Calculated properties

At the PBE level, cobalt nickel silicide (Co₄NiSi₁₀) [R3̄m] (-4.5% biaxial strain parallel to (101̄0), zero out-of-plane strain) shows a mean nearest-neighbour (NN) spacing of 2.228 angstrom, a minimum distance from Si to its nearest neighbors of 2.202 angstrom and a longest Si–neighbour distance in the first coordination sphere of 2.658 angstrom.
According to PBEsol, LaFeNi₄ intermetallic [P6̄m2] (+2.4% biaxial strain parallel to (112̄0), zero out-of-plane strain) has a mean nearest-neighbour (NN) spacing of 2.538 angstrom, a minimum distance from Fe to its nearest neighbors of 2.464 angstrom and a longest Fe–neighbour distance in the first coordination sphere of 2.492 angstrom.
At the PBE level, PtPb₂ intermetallic [P31m] shows a mean nearest-neighbour (NN) spacing of 2.853 angstrom, a unit cell dimension a of 6.657 angstrom, a unit-cell edge length c of 6.202 angstrom and an average Pb-site bond length (3 nearest neighbors) of 2.867 angstrom.
According to rev-vdW-DF2, AgBiSeCl2 [Cmcm] (on the lattice of AgBiSCl2) has a mean nearest-neighbour (NN) spacing of 2.701 angstrom and an average Se-site bond length (4 nearest neighbors) of 2.628 angstrom.
At the PBEsol level, As2 In7 N2 P3 [Cm] (-1.5% biaxial strain parallel to (010), zero out-of-plane strain) shows a mean nearest-neighbour (NN) spacing of 2.364 angstrom, a minimum distance from As to its nearest neighbors of 2.562 angstrom and a longest As–neighbour distance in the first coordination sphere of 2.607 angstrom.
According to PBEsol, TiW2NbO8 [P2/m] (+3% biaxial strain in the (010) plane, other dimensions held) has a mean nearest-neighbour (NN) spacing of 2.013 angstrom, a minimum distance from Ti to its nearest neighbors of 1.993 angstrom and a longest Ti–neighbour distance in the first coordination sphere of 2.098 angstrom.
At the r2SCAN level, yttrium scandium indium nitride (YSc₂InN₄) [P2/m] (+3.6% biaxial strain parallel to (001), zero out-of-plane strain) shows a mean nearest-neighbour (NN) spacing of 2.345 angstrom, a minimum distance from Y to its nearest neighbors of 2.423 angstrom and a longest Y–neighbour distance in the first coordination sphere of 2.438 angstrom.
According to r2SCAN, Ge1 O8 Si2 Sn1 [C2] (+2% biaxial strain parallel to (010), zero out-of-plane strain) has a mean nearest-neighbour (NN) spacing of 1.660 angstrom, a minimum distance from Si to its nearest neighbors of 1.623 angstrom and a longest Si–neighbour distance in the first coordination sphere of 1.627 angstrom.
According to PBEsol, cubic perovskite SnTiO₃ (in the PbTiO₃ lattice) has a mean nearest-neighbour (NN) spacing of 2.121 angstrom and an average Sn-site bond length (12 nearest neighbors) of 2.771 angstrom.
At the PBEsol level, cubic perovskite BaMoO₃ (+3% biaxial strain parallel to (110), zero out-of-plane strain) shows a mean nearest-neighbour (NN) spacing of 2.202 angstrom, a minimum distance from Mo to its nearest neighbors of 2.036 angstrom and a longest Mo–neighbour distance in the first coordination sphere of 2.066 angstrom.
At the PBEsol level, a 2D sheet of copper tin oxide (CuSn₃O₄) (uniaxial strain of +6% in the sheet plane, transverse to the shortest primitive vector, no Poisson relaxation) shows a mean nearest-neighbour (NN) spacing of 2.071 angstrom, a z_max − z_min of the atomic positions of 2.287 angstrom, a minimum distance from Cu to its nearest neighbors of 1.956 angstrom and a longest Cu–neighbour distance in the first coordination sphere of 1.956 angstrom.
At the PBE+D3(BJ) level, tungsten molybdenum sulfide (WMo₃S₈) [Pmm2] (+2.4% biaxial strain parallel to (001), zero out-of-plane strain) shows a mean nearest-neighbour (NN) spacing of 2.401 angstrom, a minimum distance from Mo to its nearest neighbors of 2.399 angstrom and a longest Mo–neighbour distance in the first coordination sphere of 2.417 angstrom.
At the PBEsol level, titanium niobium vanadium nitride (Ti₂Nb₂VN₅) [I4mm] (+2% biaxial strain parallel to (100), zero out-of-plane strain) shows a mean nearest-neighbour (NN) spacing of 2.113 angstrom, a minimum distance from Nb to its nearest neighbors of 2.093 angstrom and a longest Nb–neighbour distance in the first coordination sphere of 2.269 angstrom.
According to r2SCAN, lutetium lanthanum ruthenium silicide (LuLaRu₆Si₄) [P6/mmm] (-3% biaxial strain parallel to (0001), zero out-of-plane strain) has a mean nearest-neighbour (NN) spacing of 2.502 angstrom, a minimum distance from Si to its nearest neighbors of 2.371 angstrom and a longest Si–neighbour distance in the first coordination sphere of 2.404 angstrom.
At the PBE level, a 2D sheet of tungsten diselenide (WSe₂) shows a mean nearest-neighbour (NN) spacing of 2.550 angstrom, a z_max − z_min of the atomic positions of 3.361 angstrom, a unit cell dimension a of 3.322 angstrom and an average W-site bond length (6 nearest neighbors) of 2.550 angstrom.
At the PBE+D3(BJ) level, TiReS4 [P-6m2] (on the lattice of WReS4) shows a mean nearest-neighbour (NN) spacing of 2.391 angstrom and an average Ti-site bond length (6 nearest neighbors) of 2.390 angstrom.